DFT results

formula & symmetry & case & theory & remark & result \\
\hline
Ge(100)-(2×1), with one SH and one H on each dimer, and every SH on the same side of the row & - & band of the Mo-O stretch of O bonded to Mo (the higher in wavenumber of 2 such; one mode per cell) at the reacting site after the step S-H* + MoO2Cl2 → S-MoO2Cl* + HCl, 1.3 nm² cell & r2SCAN+rVV10 & the product may have lower forms & vibrational frequency in the harmonic approximation 1006 cm-1; harmonic wavenumber with deuterium substituted for hydrogen 1006 cm-1 \\
otherwise H-terminated Si(001)-2×1 & - & band of the Si-Ge stretch of GeH3 bonded to Si (mixed with the motion of the slab's own bonds; one mode per cell) at the reacting site after the step Ge2H6(g) → GeH3* + GeH3* (at the two atoms of one dimer (bare Si and bare Sn)), 2.4 nm² cell & r2SCAN+rVV10 & the product may have lower forms; less sure, as it couples to atoms that were held & vibrational frequency in the harmonic approximation 412 cm-1; harmonic wavenumber with deuterium substituted for hydrogen 415 cm-1 \\
β-Si$_{3}$N$_{4}$(0001) with OH and NH coverages of 6.0 and 6.0 nm⁻² & - & band of the antisymmetric Si-N stretch of NH bonded to two Si (mixed with the Si-O stretch of OH bonded to Si; bend of OH bonded to Si; 11 modes per cell), 1.5 nm² cell & rev-vdW-DF2 & such values missed their lab check in r2SCAN+rVV10 & intensity-weighted average harmonic wavenumber 926 cm-1 \\
α-cristobalite SiO2(101) with 4.9 single silanols per nm² & - & band of the Si-O stretch of OH bonded to Si (mixed with the bend of OH bonded to Si; motion of the slab's own bonds; 5 modes per cell) at the reacting site before the step O-H* + Ru(EtCp)(dmpd) → O-Ru(EtCp)* + Hdmpd (dmpd = 2,4-dimethylpentadienyl), 1.6 nm² cell & rev-vdW-DF2 & such values missed their lab check in r2SCAN+rVV10 & intensity-weighted average harmonic wavenumber 894 cm-1 \\
HfO$_{2}$ (amorphous, surface OH: 6.7 nm⁻²) & - & band of the bend of OH bonded to Hf (one mode per cell) at the reacting site before the step O-H* + MoO2Cl2 → O-MoO2Cl* + HCl, 1.2 nm² cell & rev-vdW-DF2 & such values missed their lab check in r2SCAN+rVV10; one small patch, and a learned potential made the glass & vibrational frequency in the harmonic approximation 818 cm-1 \\
bare molybdenum (110) substrate & - & band of the Ti-Cl stretch of Cl bonded to Mo and Ti (one mode per cell) at the reacting site after the step TiCl2* → TiCl* + Cl* (earlier: TiCl4 dissociates at its bond to Cl, then the fragment gives Cl to the face), 1.1 nm² cell & r2SCAN+rVV10 & such values missed their lab check in r2SCAN+rVV10; the product may have lower forms & vibrational frequency in the harmonic approximation 335 cm-1 \\
sapphire (aluminum oxide) & - & F$_{\mathrm{O}}$-C$_{\mathrm{Al}}$ complex, charge +3, C1 symmetry, local vibrational mode: the 2nd highest of 3 & HSE06 at r2SCAN's lattice & its lab check passed, but had no case like this & vibrational frequency in the harmonic approximation 1433 cm-1 \\
bare ruthenium (0001) substrate & - & band of the antisymmetric deformation of CH3 bonded to N (mixed with the umbrella of CH3 bonded to N; the higher in wavenumber of 2 such; 2 modes per cell) at the reacting site after the step SiMe3* → SiMe2* + Me* (earlier: SiMe3(NMe2) dissociates at its bond to NMe2), 1.0 nm² cell & DFT-PBEsol & such values missed their lab check in r2SCAN+rVV10; the product may have lower forms & intensity-weighted average harmonic wavenumber 1427 cm-1 \\
zinc-blende gallium(III) arsenide & - & C$_{\mathrm{i}}$ center, charge +1, C2v symmetry, local vibrational mode: the highest of 2, mainly a stretch of Ga-C & PBEsol at r2SCAN's lattice & - & harmonic wavenumber for a supercell of 64 lattice sites with single-k-point sampling 728 cm-1 \\
zinc-blende gallium antimonide & - & V$_{\mathrm{Sb}}$-Si$_{\mathrm{Sb}}$ complex, charge +2, Cs symmetry, local vibrational mode: the highest of 3, mainly a stretch of Ga-Si & RPBE at r2SCAN's lattice & - & harmonic wavenumber for a supercell of 64 lattice sites with single-k-point sampling 382 cm-1 \\
InGaZnO$_{4}$ (amorphous, surface OH: 6.9 nm⁻²) & - & band of the W-O stretch of O bonded to Ga and W (mixed with the Ga-O stretch of O bonded to Ga and W; one mode per cell) at the reacting site after the step O-WF5* + H2O → O-WF4(OH)* + HF (earlier: WF6 binds at O-H and loses F as HF), 1.2 nm² cell & rev-vdW-DF2 & such values missed their lab check in r2SCAN+rVV10; one small patch, and a learned potential made the glass; the product may have lower forms & vibrational frequency in the harmonic approximation 826 cm-1 \\
wurtzite gallium(III) nitride & P6$_{3}$mc, no. 186 & Be$_{\mathrm{Ga}}$-B$_{\mathrm{Ga}}$ complex, charge 0, Cs symmetry, local vibrational mode: the 2nd highest of 11, shared by the defect's Be and B & PBEsol at r2SCAN's lattice & - & vibrational frequency in the harmonic approximation 776 cm-1 \\
4H-SiC & P63mc & Mg on Si's site next to interstitial F, 4H polytype, charge 0, Cs symmetry, local vibrational mode: the 3rd highest of 6, in a phonon gap & RPBE at r2SCAN's lattice & its lab check passed, but had no case like this & vibrational frequency in the harmonic approximation 693 cm-1 \\